Calculations on tBuNH2 adsorbed on bare monoclinic HfO2(-111) (molecular adsorption, coverage 0.76 nm⁻²) with r²SCAN+rVV10 yield a shortest bond from adsorbate N to surface Hf of 2.36 Å, a shortest hydrogen bond (N-H···O, from the adsorbate's H to the acceptor) of 2.02 Å, a largest change in C-N bond length on adsorption of 0.024 Å and a largest change in N-H bond length on adsorption of 0.017 Å.